Computed values

With r²SCAN+D3(BJ), we obtain for Pt4S3Se5 (P3m1) (+3% biaxial strain in the (0001) plane) a mean atomic volume of 20 Å³/atom.

Calculations on germanium disulphide (Fdd2) with r2SCAN (remark: without LO-TO splitting) yield a top zone-centre optical mode of 434 cm-1.